First-principles data

Calculations on Ni(CH3CH(CH3)NCHCHNC(CH3)CH3)(iPr-dad) adsorbed on Ni/Si-terminated NiSi(111) precovered with 13.0 Si per nm² (1.54 nm² cell, iPr-dad: 1,4-diisopropyl-1,4-diazabutadiene) with RPBE//rev-vdW-DF2 (remark: the same calculation in rev-vdW-DF2 missed its lab check on clean surfaces; the surface itself rearranges; the search may have missed a lower arrangement of the layer) yield a formation energy ΔE_f with respect to solid nickel and gaseous CH4, NH3 and H2 of 19.83 eV and a change in adsorption energy relative to the clean surface (positive = weaker binding) of 1.14 eV. Calculations on interstitial O in amorphous In-Ga-Zn oxide (In:Ga:Zn = 10:1:1) (at a site where it rests at charge 0 as a peroxide ion, with O bonded to In at 2.12 Å, Ga at 2.15 Å, and O bonded to In at 2.17 Å, In at 2.18 Å, Fermi level at the conduction band minimum, against ½O2) with HSE06 (remark: a learned potential made the glass; not checked against measurements, and a related check on crystals missed; a single hole may be bound too weakly; one site in one model; a lower form of another sort isn't counted) yield a formation energy at charge -1 of 0.53 eV.